## ordered LiCl0.5I0.5 (I-42d), +3% (001) biaxial strain
r²SCAN results
remark: without LO-TO splitting
maximum zone-center phonon frequency (no LO-TO splitting): 368 cm⁻¹

## ordered In0.2Al0.8P (R3m), -0.5% (0001) biaxial strain
r²SCAN results
remark: without LO-TO splitting
maximum zone-center phonon frequency (no LO-TO splitting): 480 cm⁻¹

## Ag1 Hf1 Ta1 (P4/nmm)
PBEsol results
second-order elastic constant C33: 205.6 GPa
second-order elastic constant C44: 81.83 GPa
Poisson's ratio from the Hill-averaged bulk and shear moduli: 0.319
longitudinal acoustic velocity (polycrystalline average): 4.075 km/s
polycrystalline transverse sound velocity: 2.103 km/s
Debye temperature (elastic): 265.7 K

## ordered Ge0.5Si0.5C (R3m)
r²SCAN results
a-axis length: 3.153 Å
length of lattice vector c: 16.17 Å
ρ_calc: 4.462 g/cm^3
⟨dNN⟩: 1.774 Å
shortest Ge nearest-neighbour distance: 1.968 Å
longest Ge bond length in the first coordination shell: 1.968 Å